Cu₄TiTe₄(101) (space group I-42m), top layer half a plane of Cu, then Te, from the bulk band edges
functional: DFT-HSE06
E_vac − E_CBM: 3.5 eV